Simulation summary

We ran B3LYP-D4/C-PCM on the third transition state in the aqueous cleavage of the Si-N bond of SiF3-N(SiH3)2 (a cluster model of silicon nitride) by F⁻ with NH4⁺ (3 further explicit waters, etchant at 1 mol/L, its parts already together, associative path; at this point: H transfer) and found that its Si-N distance (bond to the leaving group) is 1.888 Å and its magnitude of the imaginary frequency is 1072 cm-1.